{"formula": "LaYTe6", "case": "sheet, +1.5% biaxial strain in its plane", "xc": "WC", "WF [eV]": 5.33}
{"formula": "magnesium cadmium zinc oxide (MgCd3Zn3O7)", "sg": "Cm, monoclinic", "case": "+0.8% uniaxial strain along [001]", "xc": "DFT-PBE", "unit-cell parameter a [Å]": 14.86, "unit cell dimension b [Å]": 3.393, "c [Å]": 8.472, "density ρ [g/cm³]": 5.603, "⟨dNN⟩ [Å]": 2.061, "minimum distance from Zn to its nearest neighbors [Å]": 1.992}
{"formula": "CuIn2Se3Br", "sg": "P1", "case": "+2% uniaxial strain along [100]", "xc": "MACE-MPA-0 (machine-learned potential)", "V/N [Å³/atom]": 29.3}
{"formula": "Ge1 Hf1 N2", "sg": "P4/mmm, tetragonal", "xc": "DFT-PBE", "Debye characteristic temperature from elastic data [K]": 423.4}
{"formula": "TiTaCo8Cu2", "sg": "R3m", "case": "-3% uniaxial strain along [0001]", "xc": "EAM (force field)", "strain energy per atom [meV atom⁻¹]": 7.208, "uniaxial tensile stress (negative in compression) [GPa]": -6.163}
{"formula": "ordered ZrTa1.5Nb0.5N3", "sg": "P-6m2, hexagonal", "xc": "DFT-PBEsol", "V/N [Å³/atom]": 10.8}
{"formula": "NaCl-type tin arsenide", "xc": "AM05", "density of electronic states g(E) within roughly 0.2 eV on either side of the Fermi level [states/eV per atom]": 0.318, "avg. Fermi velocity vF [10⁵ m/s]": 14.97}
{"formula": "Nb1 O6 Pb2 Sb1", "sg": "Amm2, orthorhombic", "xc": "DFT-PBEsol", "remark": "without LO-TO splitting", "maximum zone-center phonon frequency (no LO-TO splitting) [cm^-1]": 769}
{"formula": "hafnium tungsten nitride (HfWN2)", "sg": "P-6, hexagonal", "xc": "MS2", "density of electronic states g(E) within roughly 0.4 eV on either side of the Fermi level [states/eV per atom]": 0.153}
{"formula": "CdPbAsCl", "sg": "P3m1", "case": "at 1.5 GPa", "xc": "DFT (LDA)", "density of electronic states g(E) within roughly 0.2 eV on either side of the Fermi level [states/eV per atom]": 0.216}
{"formula": "rhombohedral potassium niobate", "sg": "R3m, rhombohedral", "xc": "DFT-r2SCAN", "remark": "doubtful", "reciprocal of the direction-averaged inverse hole effective mass [m0]": 1.672}
{"formula": "Bi1 Mg1 Sb1 Se4", "sg": "C2/m, monoclinic", "xc": "MACE-MPA-0+D3(BJ) (machine-learned potential)", "remark": "without LO-TO splitting", "maximum zone-center phonon frequency (no LO-TO splitting) [cm^-1]": 271}